First-principles data

According to r2SCAN meta-GGA, CrVO4-type VPO$_4$ (Cmcm) (temperature: 300) has a four-phonon contribution to the total scattering rate of heat-carrying phonons at 300 K (BTE, r2SCAN) of 3.3 % and a mean free path above which phonons carry half of the heat at 300 K (Boltzmann transport, r²SCAN) of 47.4 nm.
At the r2SCAN meta-GGA level, Be$_3$CoSe$_4$ (P$\bar{4}$3m) (temperature: 300) shows a four-phonon contribution to the total scattering rate of heat-carrying phonons at 300 K (BTE, r2SCAN) of 6.2 % and a mean free path above which phonons carry half of the heat at 300 K (Boltzmann transport, r²SCAN) of 148.9 nm.
According to r2SCAN meta-GGA, Cu$_5$Be$_2$Si$_2$BS$_{10}$ (I$\bar{4}$) (temperature: 300) has a four-phonon contribution to the total scattering rate of heat-carrying phonons at 300 K (BTE, r2SCAN) of 7.9 % and a mean free path above which phonons carry half of the heat at 300 K (Boltzmann transport, r²SCAN) of 162.8 nm.
At the r2SCAN meta-GGA level, Zn$_7$Ga$_{24}$O$_4$N$_{26}$ (Imm2) (temperature: 300) shows a four-phonon contribution to the total scattering rate of heat-carrying phonons at 300 K (BTE, r2SCAN) of 4.7 % and a mean free path above which phonons carry half of the heat at 300 K (Boltzmann transport, r²SCAN) of 243.8 nm.
According to r²SCAN+rVV10, K$_5$InSe$_4$ (Pbca) (temperature: 300) has a four-phonon contribution to the total scattering rate of heat-carrying phonons at 300 K (BTE, r2SCAN) of 13.0 % and a mean free path above which phonons carry half of the heat at 300 K (Boltzmann transport, r²SCAN) of 4.1 nm.
According to r2SCAN meta-GGA, SrTeO$_3$ (C2/m) (temperature: 300) has a four-phonon contribution to the total scattering rate of heat-carrying phonons at 300 K (BTE, r2SCAN) of 16.1 % and a mean free path above which phonons carry half of the heat at 300 K (Boltzmann transport, r²SCAN) of 24.7 nm.
According to r2SCAN meta-GGA, Ce$_2$Ta$_3$Nb$_3$S$_{12}$ (P$\bar{6}$2m) (temperature: 300) has a four-phonon contribution to the total scattering rate of heat-carrying phonons at 300 K (BTE, r2SCAN) of 5.8 % and a mean free path above which phonons carry half of the heat at 300 K (Boltzmann transport, r²SCAN) of 62.5 nm.
At the r2SCAN meta-GGA level, ZrMoC$_2$ (R3m) (temperature: 300) shows a four-phonon contribution to the total scattering rate of heat-carrying phonons at 300 K (BTE, r2SCAN) of 2.0 %, a mean free path above which phonons carry half of the heat at 300 K (Boltzmann transport, r²SCAN) of 133.2 nm and a lattice thermal conductivity enhancement on isotopic purification at 300 K (r2SCAN) of 51.6 %.
At the r2SCAN meta-GGA level, Mg$_6$HfV$_2$O$_{10}$ (P2$_1$/m) (temperature: 300) shows a four-phonon contribution to the total scattering rate of heat-carrying phonons at 300 K (BTE, r2SCAN) of 10.0 % and a mean free path above which phonons carry half of the heat at 300 K (Boltzmann transport, r²SCAN) of 14.1 nm.
At the r2SCAN meta-GGA level, Ba$_2$Si$_5$N$_8$ (Pmn2$_1$) (temperature: 300) shows a four-phonon contribution to the total scattering rate of heat-carrying phonons at 300 K (BTE, r2SCAN) of 3.4 % and a mean free path above which phonons carry half of the heat at 300 K (Boltzmann transport, r²SCAN) of 89.4 nm.
At the r2SCAN meta-GGA level, LaBi$_3$Ge$_3$Se$_9$S$_3$ (R3c) (temperature: 300) shows a four-phonon contribution to the total scattering rate of heat-carrying phonons at 300 K (BTE, r2SCAN) of 18.9 % and a mean free path above which phonons carry half of the heat at 300 K (Boltzmann transport, r²SCAN) of 10.9 nm.
According to r2SCAN meta-GGA, EuTa2WS6 (P-6) (temperature: 300) has a four-phonon contribution to the total scattering rate of heat-carrying phonons at 300 K (BTE, r2SCAN) of 5.7 % and a mean free path above which phonons carry half of the heat at 300 K (Boltzmann transport, r²SCAN) of 74.8 nm.
At the r2SCAN meta-GGA level, Nb2VMoSe6 (P6322) (temperature: 300) shows a four-phonon contribution to the total scattering rate of heat-carrying phonons at 300 K (BTE, r2SCAN) of 2.3 % and a mean free path above which phonons carry half of the heat at 300 K (Boltzmann transport, r²SCAN) of 59.2 nm.
According to r²SCAN+rVV10, MnHfSi2Se6 (R3) (temperature: 300) has a four-phonon contribution to the total scattering rate of heat-carrying phonons at 300 K (BTE, r2SCAN) of 5.1 % and a mean free path above which phonons carry half of the heat at 300 K (Boltzmann transport, r²SCAN) of 58.0 nm.
According to r²SCAN+rVV10, ordered Cd$_{0.375}$Zn$_{0.625}$Br$_2$ (C2) (temperature: 300) has a four-phonon contribution to the total scattering rate of heat-carrying phonons at 300 K (BTE, r2SCAN) of 18.0 % and a mean free path above which phonons carry half of the heat at 300 K (Boltzmann transport, r²SCAN) of 12.2 nm.
According to r2SCAN meta-GGA, Gd$_2$MgSiO$_6$ (P2$_1$/c) (temperature: 300) has a four-phonon contribution to the total scattering rate of heat-carrying phonons at 300 K (BTE, r2SCAN) of 3.9 % and a mean free path above which phonons carry half of the heat at 300 K (Boltzmann transport, r²SCAN) of 91.0 nm.